Computed values

| compound | symmetry | system | method | computed minimum direct energy gap [eV] |
|---|---|---|---|---|
| trigonal CdGa2SnO6 | P-3m1, trigonal | cell parameters taken from CdAl2SnO6 | HSE06 | 0.984 |
| orthorhombic BaI2 | - | - | revPBE | 3.635 |